{"formula": "rhombohedral IrNiSi4", "sg": "#166", "xc": "TPSS", "heat of formation [eV atom⁻¹]": -0.39}